Calculated properties

crystal  symmetry  theory  result
hexagonal Tm5Ir3  P63/mcm, no. 193  r²SCAN  imaginary part of the dielectric constant due to interband transitions at 0.5 eV 58; imaginary part of the dielectric constant due to interband transitions at 0.75 eV 43; imaginary part of the dielectric constant due to interband transitions at 1 eV 40; imaginary part of the dielectric constant due to interband transitions at 1.25 eV 39; imaginary part of the dielectric constant due to interband transitions at 1.5 eV 32; imaginary part of the dielectric constant due to interband transitions at 2 eV 23
orthorhombic La3Ni2In7  Cmmm, no. 65  r²SCAN  imaginary part of the dielectric constant due to interband transitions at 0.5 eV 49; imaginary part of the dielectric constant due to interband transitions at 0.75 eV 49; imaginary part of the dielectric constant due to interband transitions at 1 eV 48; imaginary part of the dielectric constant due to interband transitions at 1.25 eV 36; imaginary part of the dielectric constant due to interband transitions at 1.5 eV 20; imaginary part of the dielectric constant due to interband transitions at 2 eV 17
tetragonal CrFeNi2  I-4m2, no. 119  r²SCAN  imaginary part of the dielectric constant due to interband transitions at 3 eV 22; imaginary part of the dielectric constant due to interband transitions at 5 eV 6.1
CuAuTeSe3  P21/m  r²SCAN  imaginary part of the dielectric constant due to interband transitions at 3 eV 10; imaginary part of the dielectric constant due to interband transitions at 5 eV 6.9
trigonal ScMg4Zn7  P3m1, no. 156  r²SCAN  imaginary part of the dielectric constant due to interband transitions at 0.5 eV 126; imaginary part of the dielectric constant due to interband transitions at 0.75 eV 91; imaginary part of the dielectric constant due to interband transitions at 1 eV 64; imaginary part of the dielectric constant due to interband transitions at 1.25 eV 48; imaginary part of the dielectric constant due to interband transitions at 1.5 eV 43; imaginary part of the dielectric constant due to interband transitions at 2 eV 32
orthorhombic HfVMo  Imma, no. 74  r²SCAN  imaginary part of the dielectric constant due to interband transitions at 3 eV 21; imaginary part of the dielectric constant due to interband transitions at 5 eV 11
Zr2Co2Pd  P4/mbm  r²SCAN  imaginary part of the dielectric constant due to interband transitions at 0.5 eV 71; imaginary part of the dielectric constant due to interband transitions at 0.75 eV 40; imaginary part of the dielectric constant due to interband transitions at 1 eV 43; imaginary part of the dielectric constant due to interband transitions at 1.25 eV 37; imaginary part of the dielectric constant due to interband transitions at 1.5 eV 30; imaginary part of the dielectric constant due to interband transitions at 2 eV 29
rhombohedral Ni  R-3m, no. 166  r²SCAN  imaginary part of the dielectric constant due to interband transitions at 0.5 eV 73; imaginary part of the dielectric constant due to interband transitions at 0.75 eV 47; imaginary part of the dielectric constant due to interband transitions at 1 eV 37; imaginary part of the dielectric constant due to interband transitions at 1.25 eV 35; imaginary part of the dielectric constant due to interband transitions at 1.5 eV 35; imaginary part of the dielectric constant due to interband transitions at 2 eV 21
Ca4LaPd5  P4/mmm  r²SCAN  imaginary part of the dielectric constant due to interband transitions at 3 eV 6.3; imaginary part of the dielectric constant due to interband transitions at 5 eV 4.8
ZrTeS  P63mc  r2SCAN+rVV10  imaginary part of the dielectric constant due to interband transitions at 3 eV 5.5; imaginary part of the dielectric constant due to interband transitions at 5 eV 9.1
tetragonal Ti2AgZn3  P4/mmm, no. 123  r²SCAN  imaginary part of the dielectric constant due to interband transitions at 3 eV 13; imaginary part of the dielectric constant due to interband transitions at 5 eV 9.6
hexagonal Mg3Ag  P63cm, no. 185  r²SCAN  imaginary part of the dielectric constant due to interband transitions at 0.5 eV 50; imaginary part of the dielectric constant due to interband transitions at 0.75 eV 35; imaginary part of the dielectric constant due to interband transitions at 1 eV 25; imaginary part of the dielectric constant due to interband transitions at 1.25 eV 42; imaginary part of the dielectric constant due to interband transitions at 1.5 eV 38; imaginary part of the dielectric constant due to interband transitions at 2 eV 23
tetragonal SrRh4Sn2  P42/mnm, no. 136  r²SCAN  imaginary part of the dielectric constant due to interband transitions at 0.5 eV 41; imaginary part of the dielectric constant due to interband transitions at 0.75 eV 39; imaginary part of the dielectric constant due to interband transitions at 1 eV 36; imaginary part of the dielectric constant due to interband transitions at 1.25 eV 33; imaginary part of the dielectric constant due to interband transitions at 1.5 eV 35; imaginary part of the dielectric constant due to interband transitions at 2 eV 23
orthorhombic Y6Pt2Zn  Immm, no. 71  r²SCAN  imaginary part of the dielectric constant due to interband transitions at 0.5 eV 59; imaginary part of the dielectric constant due to interband transitions at 0.75 eV 46; imaginary part of the dielectric constant due to interband transitions at 1 eV 42; imaginary part of the dielectric constant due to interband transitions at 1.25 eV 31; imaginary part of the dielectric constant due to interband transitions at 1.5 eV 24; imaginary part of the dielectric constant due to interband transitions at 2 eV 17
Sn5Te4S  I4/mmm  r2SCAN+rVV10  imaginary part of the dielectric constant due to interband transitions at 3 eV 16; imaginary part of the dielectric constant due to interband transitions at 5 eV 2.7
monoclinic Hf2ZnAl2  C2/m, no. 12  r²SCAN  imaginary part of the dielectric constant due to interband transitions at 0.5 eV 61; imaginary part of the dielectric constant due to interband transitions at 0.75 eV 37; imaginary part of the dielectric constant due to interband transitions at 1 eV 27; imaginary part of the dielectric constant due to interband transitions at 1.25 eV 25; imaginary part of the dielectric constant due to interband transitions at 1.5 eV 21; imaginary part of the dielectric constant due to interband transitions at 2 eV 18